DFT results

ZnRh2Ta(100) surface in I4/mmm, 10.2 Å thick film by DFT-r2SCAN → density of states within about 0.2 eV of the Fermi energy 0.686 states/eV per atom
W4Ti3(100) surface in Fmm2, 7.9 Å thick film by DFT-r2SCAN → density of states within about 0.2 eV of the Fermi energy 1.102 states/eV per atom
Hf2N(10-10) surface in P-3m1, 16.7 Å thick film by DFT-r2SCAN → density of states within about 0.2 eV of the Fermi energy 0.807 states/eV per atom
NiCoZr4(100) surface in I422, 6.3 Å thick film by v2-sregTM → density of states within about 0.2 eV of the Fermi energy 1.350 states/eV per atom
AlRu2Nb(110) surface in P4/mmm, 8.7 Å thick film by DFT-PBEsol → density of states within about 0.2 eV of the Fermi energy 0.551 states/eV per atom
PdRa2O3(001) surface in Immm, 6.7 Å thick film by DFT-PBEsol → density of states within about 0.2 eV of the Fermi energy 0.209 states/eV per atom
Cu3Pd2Y2(110) surface in C2/m, 7.7 Å thick film by DFT-r2SCAN → density of states within about 0.2 eV of the Fermi energy 0.537 states/eV per atom
B2 CuBe(110) surface, 9.4 Å thick film by DFT-PBEsol → density of states within about 0.2 eV of the Fermi energy 0.265 states/eV per atom
Pd5Se(100) surface in C2/m, 7.7 Å thick film by OFR2 → density of states within about 0.2 eV of the Fermi energy 0.925 states/eV per atom
Ta8Pt in I4/mmm, (100) surface, 9.6 Å film by optB88-vdW → density of states within about 0.2 eV of the Fermi energy 1.137 states/eV per atom
Co2CaBP(100) surface in I4mm, 3.6 Å thick film by HSE12s → density of states within about 0.2 eV of the Fermi energy 0.376 states/eV per atom
YAu4 in C2/m, (100) surface, 10.0 Å film by DFT-HSE06 → density of states within about 0.2 eV of the Fermi energy 0.329 states/eV per atom